{"compound": "Sn7TiO16", "space_group": "Pmmm", "method": "r2SCAN+rVV10", "shear modulus [GPa]": 100, "elastic modulus [GPa]": 259}